Calculated properties

La8As4PSe3 (R-3m) was studied in r2SCAN+rVV10, where its reflectance (450 nm) equals 28 %, its reflectance (550 nm) equals 29 %, its reflectance (633 nm) equals 25 % and its reflectance (650 nm) equals 24 %.

rhombohedral Rh4Sc3Y (R-3m, #166) was studied in r²SCAN, where its reflectance (450 nm) equals 29 %, its reflectance (550 nm) equals 45 %, its reflectance (633 nm) equals 56 % and its reflectance (650 nm) equals 56 %.